Q: What does r2SCAN+D3(BJ) give for LuSe5 (Cmcm, no. 63) (ε_biax = -3% in the (010) plane)?
A: The maximum first-shell bond length around selenium is 2.981 angstrom and the εzz (z normal to the (010) plane) is 0.875 %.